## ZnTa2O6 (space group P321)
r2SCANh results
net moment: 0.00 μB/atom